Computed values

Ag10Si3S11 (P-1, no. 2), silicon-site aluminum, Wyck. 2i, x/a = 0.19, y/b = 0.18, z/c = 0.06 | DFT-HSE06 | transition level above valence band (0/-1): 0.16 eV | transition level below conduction band (0/-1): 1.85 eV
Mn23Dy6 (Fm-3m, no. 225), neutral dysprosium vacancy, Dy-rich | DFT-r2SCAN | formation energy: 2.98 eV
wurtzite CdSe (P63mc), (11-20) surface, ending in CdSe over CdSe, from the bulk band edges | r2SCAN+rVV10 | ionization energy: 5.95 eV; vs experimental value: CdSe (wurtzite, P63mc): ionisation energy = 6.62 eV (photothreshold)
AgPd4Ca (F-43m, no. 216), (110) facet, outermost layer half a plane of Pd, subsurface CaPd2Ag | DFT-r2SCAN | tensile surface stress averaged over directions: 1.2 N/m
tribarium tungstate (R-3, no. 148), (01-12) facet, outermost layer Ba, subsurface BaO2, from the bulk band edges | DFT-HSE06 | ionization energy: 4.67 eV
Gd0.5Bi0.5VO4 (I4_1/amd, no. 141), configurationally random alloy | DFT-r2SCAN | mixing energy: 1.3 meV/atom | interaction parameter: 0.032 eV per shared site | net spin moment: 0.00 μB/atom | density: 5.88 g/cm³ | volume above Vegard's law: 0.0 %
Al2GeSe (I-42d, no. 122), hydrogen interstitial, growth conditions most conducive to defect formation | r2SCAN with HSE06 band edges (remark: further charges may be stable) | formation energy with Fermi level in mid gap: 1.45 eV
Hf3O3N2 (Cmcm, no. 63), hydrogen interstitial | r2SCAN with HSE06 band edges (remark: further charges may be stable) | transition level above valence band (+1/-1): 2.78 eV | transition level below conduction band (+1/-1): 1.79 eV
K3NS2O6·H2O (P-1, no. 2), (01-1) facet, outermost layer O, subsurface 2 O, from the bulk band edges | DFT-HSE06 | electron affinity: 0.08 eV
ZnNa2B6O11 (C2/c, no. 15), (110) facet, outermost layer O, subsurface Na, O, B, BO and NaBO2 | DFT-r2SCAN | surface energy: 0.65 J/m2
ordered Sr0.5Ca0.5Te (R-3m, no. 166), (10-14) facet, outermost layer SrCaTe2, subsurface SrCaTe2 | r2SCAN+rVV10 | tensile surface stress averaged over directions: 0.7 N/m
C11H16Cu3N6OS3 (P-1) | r2SCAN+rVV10 | calculated layer band gap: 0.33 eV | calculated layer least direct gap: 0.33 eV
KLiSe (P4/nmm), neutral K vacancy, K-rich | DFT-r2SCAN | unrelaxed formation energy: 3.33 eV
Zn2MgTe3 (Cc, no. 9), (33-1) facet, outermost layer Zn2MgTe3, subsurface Zn2MgTe3, from the bulk band edges | DFT-HSE06 | ionization energy: 5.88 eV
KHg2-type Al2Sr, (101) facet, outermost layer Sr, subsurface 2 Al | DFT-r2SCAN | surface energy: 0.98 J/m2
Al3CoTa2 (R-3m, no. 166), (0001) facet, outermost layer Ta, subsurface Co | DFT-r2SCAN | work function: 4.22 eV
zinc-blende GaAs (F-43m), Si on Ga's site next to Te on As's site | DFT-HSE06 | binding energy (positive if they attract) (Fermi level at the valence band's top): -0.49 eV | binding energy (positive if they attract) (Fermi level at mid-gap): -0.49 eV | binding energy (positive if they attract) (Fermi level at the conduction band's bottom): -0.04 eV | binding energy (positive if they attract) (between neutral defects): -0.04 eV
L12 Rh3Nb, (110) facet, outermost layer NbRh, subsurface 2 Rh | DFT-r2SCAN | work function: 3.97 eV
YAg2GaS4 (P1), Ag vacancy, site 1a at 0.22 0.94 0.44 | DFT-HSE06 (remark: further charges may be stable) | transition level above valence band (0/-1): 0.39 eV | transition level below conduction band (0/-1): 1.36 eV
niobium, isolated Si solute atom | DFT-r2SCAN (remark: it replaces Nb) | heat of solution from its element: -1.11 eV | heat of solution at saturation: 0.85 eV | change of volume: -5.5 Å³ per solute atom | strongest binding with a neighbouring vacancy: 0.53 eV
Ga4Sb3As (P-43m), neutral Ga vacancy, Ga-rich | r2SCAN+rVV10 | unrelaxed formation energy: 2.79 eV
SbAs3Se6 (P2_1/m, no. 11), antisite selenium on the antimony sublattice | r2SCAN+rVV10 with HSE06 band edges | transition level above valence band (+1/-1): 0.19 eV | transition level below conduction band (+1/-1): 0.75 eV
BiMgBa2Sb (Cmc2_1, no. 36), antisite antimony on the bismuth sublattice, growth conditions most conducive to defect formation | r2SCAN+rVV10 with HSE06 band edges (remark: Its formation energy is below zero at every Fermi level, so either the crystal takes up this defect in bulk, or a competing phase that would limit it isn't listed) | formation energy with Fermi level in mid gap: -0.20 eV
Zr3Ge (P4_2/n, no. 86), neutral germanium vacancy, Ge-rich | DFT-r2SCAN | formation energy: 4.11 eV
IrRuCa2O6 (C2/m, no. 12), neutral calcium vacancy, Ca-rich | DFT-r2SCAN | unrelaxed formation energy: 7.38 eV | change of net moment: 0.2 μB
baddeleyite (zirconia), chlorine–fluorine defect pair (Cl_O–F_O) | DFT-HSE06 | net spin moment (charge +4): 0 μB | net spin moment (charge +2): 0 μB | net spin moment (charge +1): 1 μB | net spin moment (charge 0): 0 μB | net spin moment (charge -2): 0 μB
VHfP (Pnma, no. 62), (100) facet, outermost layer P, subsurface V | DFT-r2SCAN | outer atoms move out from slab middle (P): -0.07 Å
ordered In0.125Al0.875N (Cm, no. 8), (001) facet, outermost layer InAlN2, subsurface Al2N2, from the bulk band edges | DFT-HSE06 | electron affinity: 1.39 eV
In2GeS4 (Pnma, no. 62), (001) facet, outermost layer S, subsurface S, from the bulk band edges | DFT-HSE06 | ionization energy: 6.13 eV
NiCaBa (C2/m, no. 12) | r2SCAN+rVV10 | volume: 34.6 Å³/atom
V3AlO9 (C2/c, no. 15), antisite aluminum on the vanadium sublattice, Wyckoff position 4e at (0, 0.49, 0.25) | r2SCAN with HSE06 band edges (remark: further charges may be stable) | emission width at 300 K (electron capture at charge +1): 0.77 eV
Nb2P4O15 (P2_1, no. 4), oxygen-site nitrogen, 2a site at x = 0.48, y = 0.77, z = 0.72, growth conditions giving the lowest defect formation energy | r2SCAN with HSE06 band edges | formation energy with Fermi level in mid gap: 2.75 eV